Computed values

DFT-r2SCAN gives an In atom (neighbours O at 2.13, 2.13, 2.18, 2.21 and 2.23 Å; H at 1.86 Å; nearest metal Ga at 3.13 Å; 1.86 Å from the defect) at an O vacancy with one H 4.1 Å away (charge -1; as H on metal; the missing O was bonded to 3 In and 1 Ga; the metals nearest to the vacant site are In at 1.6 Å, In at 1.7 Å, In at 2.5 Å, In at 3.3 Å and In at 3.4 Å) in amorphous In-Ga-Zn-O (In:Ga:Zn = 4:1:1) (remark: not checked against measurements; a learned potential made the glass; it may ionize in a larger cell; metals trap two of the electrons, and in HSE06 such forms are almost never as stable as charge +1; without the cell's charged background, about 0.2 eV higher per unit of positive charge; with the core hole its sign may differ) an initial-state In 1s core-level binding energy shift relative to the In average in the defect-free film of -0.05 eV and an In 1s BE shift (initial state only, same atom, defective minus pristine) of 0.07 eV.
ωB97M-V/SMD//B3LYP-D4 predicts that the GeH(GeH3)(SiH3)-GeH3 SiGe cluster model with its Ge-Ge bond oxidized by peroxyacetic acid in aqueous solution (one-step oxidation, [etchant] = 1 M, 3 extra explicit H2O) (remark: this method missed its lab check; probably too high, as this functional overestimates saddles with a long O-O bond) has an electronic energy of the transition state relative to the separated reactants (2 Ge-O bonds form, Ge-Ge breaks, O-O breaks and H transfer) of 107.3 kJ/mol.
RPBE//r2SCAN+rVV10 predicts that the reaction CdCl* + F* + SiCl4(g) → CdCl2* + SiFCl3(g) at a top Cd atom (originally bonded to 7 F) on (111) CdF2 surface (1.50 nm² surface cell) (remark: not checked against measurements) has a ligand uptake energy (negative = exothermic) of -0.94 eV.
r2SCAN+rVV10 on rescaled rev-vdW-DF2 geometries gives outward P diffusion at stepped Rh(211) (P at 1.4 atoms/nm², initial state the most stable site 2.15–4.3 Å beneath the surface, final state the most stable surface site) (remark: not checked against measurements; the slab may have a lower magnetic state; a host atom moved far off its site; metastable, as a structure with a displaced host atom lies lower; a lower route may have been missed; not the effective barrier, as the route passes a lower minimum that would trap the atom) a saddle-point energy relative to the initial site, ZPE not included of 0.75 eV.
B2GP-PLYP-D3(BJ)//ωB97X-D3(BJ) gives gaseous Fe(CO)2(NO)2 (name: dicarbonyldinitrosyliron) (remark: not checked against measurements) a vertical IE of 7.87 eV.
HSE06 on r2SCAN geometries gives an extra Rh atom in amorphous ZrO2 (mean over cells' lowest sites) (remark: not checked against measurements; a learned potential made the glass) a (+3/+2) triple donor level above the valence band of 2.46 eV, a (+2/+1) double donor level above the valence band of 2.83 eV, a (+1/0) donor level above the valence band of 3.61 eV and a (0/-1) acceptor level above the valence band of 3.78 eV.
unimolecular rate theory on ωB97M-V//PBE0-D3(BJ) predicts that gaseous Pt(PF3)4 (at 10 Pa with 100 Pa N2 as the bath gas) (remark: this method missed its lab check on main-group rates) has a common logarithm of the upper bound to the total one-step unimolecular thermal decomposition rate in s⁻¹ at 100 °C of 4.4.
DFT-r2SCAN gives a Ga atom (bonded to 5 O at 1.90 to 2.14 Å) in amorphous ternary oxide containing indium and gallium in a mole ratio of 1 to 5 (pristine structure from quench run 4) (remark: such values missed their lab check; a learned potential made the glass) a nuclear quadrupole coupling constant C_Q of ⁷¹Ga of 27.0 MHz and a quadrupolar asymmetry parameter ηQ of 0.43.
DFT-r2SCAN predicts that an O atom (bonded to 3 In and 1 Zn; 3.48 Å from the defect) at interstitial H (charge +1; as a hydroxyl; nearest metals Zn at 2.5 Å, In at 2.6 Å, In at 2.6 Å, In at 3.0 Å and Zn at 3.2 Å) in amorphous ternary oxide containing indium and zinc in a mole ratio of 5 to 1 (remark: not checked against measurements; a learned potential made the glass; without the cell's charged background, about 0.2 eV higher per unit of positive charge; with the core hole its sign may differ) has an initial-state O 1s core-level binding energy shift relative to the O average in the defect-free film of 0.03 eV and an O 1s BE shift (initial state only, same atom, defective minus pristine) of 0.02 eV.
DD-PBE0 on HSE06 geometries gives the Ag interstitial (Ag(i)) in corundum (Al2O3) (charge +2, spin 1/2, about Ci symmetry, nucleus: Al with 6 O at 1.82 to 1.99 Å, 3.71 Å from the atom with the most spin, mean of 2 alike) (remark: the isotropic part lacks core polarization) an isotropic ²⁷Al HFCC of 1.40 MHz and a ²⁷Al anisotropic hyperfine constant b (A∥ = a + 2b) of 0.89 MHz.
r2SCAN+rVV10 predicts that a Cl atom (bonded to Si of the surface; one of 2 alike) of reacted PCl3 (split into P (on Co and Si), 2 × Cl (on Si) and Cl (on Co and Si)) on Si-terminated bare CoSi2(111) surface (outermost trilayer Si-Co-Si) (adsorbed at a surface density of 0.91 × 10¹⁴ per cm²) (remark: other products may be lower) has a chlorine–silicon bond distance to the surface of 2.09 Å and a height relative to the topmost heavy atom of the surface before adsorption of 2.2 Å.
LAK on r2SCAN geometries predicts that an O atom (bonded to 4 Zn; 2.86 Å from the defect) at an O vacancy holding one H (charge -1; as H on metal; the missing O was bonded to 2 In and 2 Zn; nearest metals Zn at 1.8 Å, In at 2.3 Å, In at 2.4 Å, Zn at 2.7 Å and Zn at 3.6 Å) in amorphous ternary oxide containing indium and zinc in a mole ratio of 1 to 5 (remark: such values missed their lab check; a learned potential made the glass; it may ionize in a larger cell; metals trap two of the electrons, and in HSE06 such forms are almost never as stable as charge +1) has a ¹⁷O quadrupole coupling constant (C_Q) of 1.62 MHz.
HSE06 + one-dimensional multiphonon theory predicts that a Pd dopant on an In site (PdIn) in zincblende InP (space group F-43m, No. 216) (overall spin moment 2 μB when the defect charge is -1, 1 μB when it is -2) (remark: the spin is unsure; other routes probably dominate; such values missed their lab check badly, and real capture can be far faster) has a direct nonradiative multiphonon electron capture cross section at T = 300 K, initial charge state -1 of 3.1e-20 cm², a direct nonradiative multiphonon electron capture cross section at T = 150 K, initial charge state -1 of 2.8e-20 cm², a direct nonradiative multiphonon electron capture cross section at T = 450 K, initial charge state -1 of 3e-20 cm², a Cn (300 K, direct multiphonon capture, defect charge q = -1 before capture) of 1.3e-12 cm³/s and a local Arrhenius activation energy of the electron-capture cross-section σn at about 300 K, trap charge -1 before capture of 0.00 eV.
PBEsol on rescaled r2SCAN geometries gives a suspended (001)-oriented film, 1.88 nm in thickness, of IrSi (space group Pnma, No. 62) (24-atomic-layer slab, Si-terminated on both sides, unrelaxed spacing of 0.89 Å to the subsurface Ir layer) (remark: this method missed its lab check on elements' work functions) a work function Φ of 4.86 eV.
binary-encounter-Bethe (BEB) theory on G0W0 levels//ωB97X-D3(BJ) gives gaseous OsF2 (name: osmium difluoride) (remark: not checked against measurements) a total electron-impact ionization cross section at 70 eV of 8.06 Å², a total electron-impact ionization cross section at 100 eV of 8.22 Å², a total electron-impact ionization cross section at 200 eV of 7.10 Å², a total electron-impact ionization cross section at 500 eV of 4.50 Å² and a total electron-impact ionization cross section at 1000 eV of 2.82 Å².
PBE0-D3(BJ)//ωB97X-D3(BJ) predicts that the gas-phase proton-transfer reaction WCl2F4 + HCl → WCl3F3 + HF (remark: the same calculation in ωB97M-V missed its lab check on transition metals' reaction enthalpies) has a 298 K reaction enthalpy of 29.7 kJ/mol.